{"compound": "(0 1 0) ordered ZnS₀.₂₅Se₀.₇₅ surface", "space_group": "#8", "system": "film thickness 3.9 Å", "method": "BEEF-vdW", "remark": "doubtful: it includes the strain energy of another functional's geometry", "surface energy σ [J m-2]": 0.30}
{"compound": "Sc5In2Al", "space_group": "I4/mmm", "system": "(100) surface, 6.7 Å film", "method": "r2SCAN", "surface energy σ [J m-2]": 1.16}